Computed values

At the PET-OMat-S (machine-learned potential) level, CsHSe (space group R3m) shows a c44 of 5.25 GPa, a VRH Poisson's ratio of 0.344, an isotropic aggregate VP of 1.921 km s⁻¹, a transverse acoustic velocity vT in polycrystalline form of 0.937 km s⁻¹ and a ΘD (elastic) of 95.03 K.
At the PBEsol+D3 level, a neutral Al vacancy (site 1 of 3) in ordered In0.125Ga0.5Al0.375N (space group P3m1) (48-atom supercell) (remark: doubtful: the moment doesn't fit the electron count, so bands are partly filled on this k-mesh) shows a total magnetic moment per cell of 2.831 Bohr magnetons and a highest spin moment of any atom of 0.564 Bohr magnetons.